Crystal & Space group & Theory & ρλ product along the least favorable axis [×10⁻¹⁶ Ω m²] \\
\hline
SrCaLa$_2$Co & P4/mmm & r²SCAN & 33.1 \\
BaCu$_3$Sb$_2$ & C2/m & r²SCAN & 68.9 \\
SrLaIn & Pnma & r²SCAN & 467 \\
AgIn$_2$Ga & P4/mmm & r²SCAN & 12.9 \\